Calculated properties

HSE gives NbTaSrBaO6 in F-43m (remark: doubtful: it includes the strain energy of another functional's geometry) a formation energy referenced to the Fm-3m phases of Ba2TaNbO6 and Sr2TaNbO6 of 3.524 meV per atom.

HISS predicts that the (10-10) surface of Hf6VAs2 in P-62m (19.1 Å film) has a N(E) within ~0.2 eV of E_F of 0.467 states/eV per atom.

v2-sregTM predicts that PdMg2Sr in Cmcm has a N(E) within ~0.4 eV of E_F of 0.556 states/eV per atom.

r²SCAN gives a neutral Si vacancy (next to 3 C) in Si5C2Sn3 in Cm (30-atom cell, from the pure elements) a ΔE_f of 3.6 eV.

HSE gives a neutral Zr vacancy in ZnCu2Zr in Fm-3m (32-atom cell, μ_i = μ_i(pure element)) (remark: doubtful: it includes the strain energy of another functional's geometry) a ΔE_f of 1.9 eV.

r2SCAN+D4 predicts that the (100) surface of Na4OI2 in I4/mmm (9.3 Å film) has an ionisation energy of 4.6 eV.

r²SCAN predicts that a neutral Au-on-Br antisite in Ca2AuO2Br in R-3m (24-atom cell) has a calculated maximum bandgap in the neighbourhood of the Fermi energy of 3.241 eV and a calculated gap between the highest occupied and lowest unoccupied levels of 3.241 eV.

vdW-DF2 gives BaMg2AgGa in I4mm a calculated E_g of 0.0 eV.

TM predicts that a Pt-on-vanadium substitution in A15 IrV3 (1 of 24 replaced) (remark: doubtful: it includes the strain energy of another functional's geometry) has an energy of substitution of 0.4 eV.

HSE gives the (100) surface plane of AuCuCs2Cl2Br4 in I4/mmm (3.7 Å thick film) a calculated minimum direct band gap of 1.543 eV.

HSE gives Ni2La2Ca in Cmmm (remark: doubtful: it includes the strain energy of another functional's geometry) a formation energy from the elements of -0.2 eV/atom.

GGA-PBEsol gives a (100) film of CsHSe (about 10 Å thick (on the ordered crystal's own axes), with Rb for the outermost Cs) a thickness between the outermost atoms of 6.667 Å and a shortest interatomic distance between a substituted site and the remainder of the film of 3.203 Å.

r²SCAN predicts that HgMgS2 in Cm has a θ_D^el of 237.1 K.

r²SCAN predicts that a C-on-N substitution (site 1 of 4) in AlSc6N7 in R-3m (4.76% C doping) has a calculated maximum bandgap in the neighbourhood of the Fermi energy of 0.297 eV and a calculated gap between the highest occupied and lowest unoccupied levels of 0.000 eV.

MS1 predicts that a neutral N vacancy (next to 3 Mo, 2 Ta and 1 W) in Mo2WTaN4 in C2 (24-atom cell, μ_i = μ_i(pure element)) (remark: doubtful: it includes the strain energy of another functional's geometry) has a ΔE_f of 0.9 eV.

r²SCAN predicts that P substituting for Te in Ti3S5Te in P3m1 (1 in 4) has a N(E) within ~0.4 eV of E_F of 0.267 states/eV per atom.

r²SCAN predicts that the (11-20) surface of Y5P4Sb in R-3m (6.0 Å film) has a work function Φ of 3.9 eV.

r²SCAN gives Ta substituting for Nb in NbIr2Rh in P4/mmm (25% Ta) (remark: doubtful: the k-mesh, or the interpolation on it, may be too coarse) a N(E) within ~0.4 eV of E_F of 0.408 states/eV per atom.

r²SCAN predicts that Ag2Ni4Mg5Li7 in Cm has a mean atomic volume of 15 Å^3/atom.

MACE-MPA-0 (machine-learned potential) gives Sr5TaSb3O15 in P3m1 a mean atomic volume of 14 Å^3/atom.

HSEsol predicts that HfVSnS6 in Cm has a calculated E_g of 0.9 eV.

r²SCAN gives As substituting for P (5-fold site) in La2Ir4CuP3 in P-4m2 (1 in 9) an energy of substitution of 0.6 eV.

HSE predicts that a neutral Ba vacancy in GaAg2BaGe in P4/nmm (30-atom cell, μ_i = μ_i(pure element)) (remark: doubtful: it includes the strain energy of another functional's geometry) has a ΔE_f of 3.6 eV.

r²SCAN predicts that Sn substituting for Mg in SrMgIn2Al in I-4m2 (1 in 5) has an energy of substitution of 0.6 eV.

optB88-vdW predicts that a neutral O vacancy in CaH2O2 in P-3m1 (45-atom cell, μ_i = μ_i(pure element)) (remark: doubtful: it includes the strain energy of another functional's geometry) has a ΔE_f of 4.3 eV.

GGA-PBEsol gives Si3Ge5 in Amm2 a highest Γ-point phonon frequency of the simulation cell of 417.8 cm⁻¹ and a mixing energy relative to Si and Ge in the I4/mmm structure of 20.22 meV per atom.

MS0 gives Sc3Ti5N8 in R-3m (remark: doubtful: it includes the strain energy of another functional's geometry) a formation energy from the elements of -1.9 eV/atom.

PET-OMat-S (machine-learned potential) predicts that neutral antisite Pt on the Cu sublattice in CuPt3Ca2 in R-3m (24-atom cell, μ_i = μ_i(pure element)) has a ΔE_f of -0.6 eV.

r²SCAN predicts that a Hf-on-Ti substitution (6-fold site) in CuTi5Sb2 in I4/mcm (10% Hf doping) has a N(E) within ~0.4 eV of E_F of 1.056 states/eV per atom.

HSE gives the (101) surface plane of CoTi4Ge3 in I4/mcm (11.0 Å thick film) a N(E) within ~0.2 eV of E_F of 0.536 states/eV per atom.

r²SCAN predicts that the (010) surface plane of Ag4AuPd in C2/m (8.1 Å thick film) has a surface energy γ of 1.1 J/m2.

GFN1-xTB (tight binding) predicts that AlTi8S9 in R3m (far configuration) (remark: doubtful: it includes the strain energy of another functional's geometry) has a pair interaction energy E_int (negative values indicate attraction) of 0.726 eV.